First-principles data

| Formula | Symmetry | Functional | Root-mean-square displacement of Sr along one axis at 298 K by HSE06 [Å] | Mean frequency of Sr's vibrations by HSE06 [cm⁻¹] |
|---|---|---|---|---|
| B<sub>6</sub>GaO<sub>18</sub>ScSr<sub>6</sub> | R-3 | harmonic phonons in HSE06 (as a correction to r2SCAN's) | 0.084 | 135 |